Simulation summary

monoclinic SrCaY2Te4 in P2/m, No. 10
functional: r2SCAN+rVV10
electron occupation of the 4d subshell per yttrium atom: 2.2
electron occupation of the 5s subshell per tellurium atom: 1.7
EF-referenced center of mass of the occupied Te 5s partial DOS: -12.61 eV
electron occupation of the 5p subshell per tellurium atom: 4.9
EF-referenced center of mass of the occupied Te 5p partial DOS: -4.24 eV